Simulation summary

formula, symmetry, system, functional, remark, isotropic hyperfine parameter a for ¹¹B [MHz], b(¹¹B) (A∥ = a + 2b) [MHz]
h-BN, P6_3/mmc, "(C_B + Vac_N) complex, at the measured lattice, charge +1, spin 1/2, about C2v symmetry, nucleus: B with 2 N at 1.42 to 1.47 Å, 2.66 Å from the atom with the most spin, mean of 2 alike", r2SCAN on HSE06 geometries, in a test radical the isotropic part was over 25% off the all-electron value, 119, 8.65